Q: What does M06 give for Sc3Rb2KTe6 (Cm)?
A: The computed electronic band gap is 2.3 eV.

Q: What does PBEsol give for WSrMg2O6 (C2/m)?
A: The E_f is -2.6 eV/atom.